First-principles data

Sn2InPtBa [Imm2, orthorhombic], under biaxial strain of -1.6% in the (001) plane by rev-vdW-DF2 => calculated band gap 0.00 eV
Ag4Mg2EuSr5 [I4/mmm, tetragonal] by r²SCAN (remark: without LO-TO splitting) => top optical phonon 168 cm-1
ZnRu3 [I4/mmm, tetragonal] by GGA-PBEsol => density of states within about 0.2 eV of the Fermi level 1.066 states/eV per atom, mean Fermi velocity 3.866 10⁵ m/s, shear modulus (Hill average) 106.2 GPa, Young's modulus (Hill average) 282.1 GPa, elastic constant C11 364.8 GPa, elastic constant C12 252.1 GPa
Ru2TaSb [P4/mmm, tetragonal] by GGA-PBEsol (remark: without LO-TO splitting) => top optical phonon 211 cm-1
AuLaSi [I-4m2, tetragonal] by MACE-MPA-0 (machine-learned potential) => lowest optical phonon at the zone centre (negative if imaginary) 56.05 cm⁻¹
YIrAl2 [Cmcm] by GGA-PBEsol => energy of formation -0.84 eV/atom
Lu3BiO4Br4 [I4mm] by GGA-PBEsol => calculated band gap 3.11 eV
CZSiS [Pc, monoclinic] by GGA-PBEsol => lowest optical phonon at the zone centre (negative if imaginary) 67.74 cm⁻¹, mean electronic relative permittivity 7.764, long-wavelength refractive index (mean over directions) 2.786
IrPd7 [Fm-3m, cubic] by MACE-MPA-0 (machine-learned potential) => longitudinal speed of sound in a polycrystal 4.491 km/s, transverse speed of sound in a polycrystal 2.233 km/s, elastic Debye temperature 301.5 K
RbI2 [I4/mmm, tetragonal] by optB88-vdW => energy of formation -1.43 eV/atom
rutile SnO2 [P42/mnm], +3.6% shear strain between [001] and [110] by HSE => lowest optical phonon at the zone centre (negative if imaginary) 128.9 cm⁻¹
CuCo7 [Fm-3m, cubic] by HSE => lowest optical phonon at the zone centre (negative if imaginary) 108.9 cm⁻¹
Ag2SiS2Te [Imm2, orthorhombic] by PET-OMat-S (machine-learned potential) => shear modulus (Hill average) 14.44 GPa, Young's modulus (Hill average) 39.36 GPa, Poisson's ratio (Hill average) 0.363, longitudinal speed of sound in a polycrystal 3.732 km/s, transverse speed of sound in a polycrystal 1.729 km/s, elastic Debye temperature 198.4 K
Cd5MgS2Te4 [P3m1, trigonal], under 6 GPa pressure by HSE => calculated band gap 1.13 eV
HgPb3Se2Te2 [R3m, rhombohedral] by LDA => lowest optical phonon at the zone centre (negative if imaginary) 39.14 cm⁻¹
MoTa2V [P4/mmm, tetragonal] by RPA@r²SCAN (remark: doubtful: it includes the strain energy of another functional's geometry) => energy of formation -0.07 eV/atom
PbHfSe3Te [P3m1, trigonal], under biaxial strain of +2.4% in the (0001) plane, other dimensions fixed by SCAN+rVV10 => density of states within about 0.2 eV of the Fermi level 0.184 states/eV per atom
SnCu2MgSeTe3 [Cm, monoclinic] by r²SCAN => calculated smallest direct gap 0.319 eV
ordered MnSe0.125Te0.875 [P3m1, trigonal], same cell size and shape as Zn8SeTe7 by r²SCAN+rVV10 => density of states within about 0.4 eV of the Fermi level 0.335 states/eV per atom, spin polarisation near the Fermi level -81.51 %, largest spin moment on one atom 4.512 μB
AgCuIn [I4mm] by LDA => density of states within about 0.2 eV of the Fermi level 0.239 states/eV per atom, mean Fermi velocity 12.41 10⁵ m/s
Zn2Si [Fm-3m, cubic], under biaxial strain of +2% in the (001) plane, other dimensions fixed by GGA-PBEsol => calculated band gap 0.00 eV
Mn6Al2GaSi3 [Immm] by LDA => net moment 0.92 μB/atom
Y3Ca [P-6m2, hexagonal] by PET-OMat-S (machine-learned potential) => energy of formation 0.05 eV/atom
Nb2VMoC4 [R3m] by r²SCAN => calculated band gap 0.00 eV